Computed values

## ordered Mg₀.₅Zn₀.₅S₀.₇₅Se₀.₂₅ in P3m1, No. 156, ε_[112̄0] = -1%, uniaxial
r²SCAN+D4 results
average high-frequency dielectric constant: 4.737
static refractive index n(0) averaged over directions: 2.176

## Li3LuSc2Te6 in P-31m
PBEsol results
remark: doubtful
average high-frequency dielectric constant: 11.61
static refractive index n(0) averaged over directions: 3.407

## ordered BeSiP₁.₅Sb₀.₅ in C2, No. 5
PBEsol results
remark: doubtful
average high-frequency dielectric constant: 11.31
static refractive index n(0) averaged over directions: 3.363

## K3AgCl4 in Cmmm, on the lattice of K3NaCl4
PBEsol results
average high-frequency dielectric constant: 2.802
static refractive index n(0) averaged over directions: 1.674

## lutetium scandium fluoride LuSc₂F₉ in R3̄, No. 148
r2SCAN results
average high-frequency dielectric constant: 2.520
static refractive index n(0) averaged over directions: 1.587
birefringence Δn (ne − no): 0.009

## K₄H₄Te₃S in P1, No. 1
PBEsol results
remark: doubtful
average high-frequency dielectric constant: 6.601
static refractive index n(0) averaged over directions: 2.569

## magnesium zinc selenide MgZn₅Se₆ in Cm, No. 8
r2SCAN results
average high-frequency dielectric constant: 5.958
static refractive index n(0) averaged over directions: 2.441

## Bi₃Sb₃WO₁₂ in R3, No. 146
PBEsol results
average high-frequency dielectric constant: 6.638
static refractive index n(0) averaged over directions: 2.576
birefringence Δn (ne − no): 0.003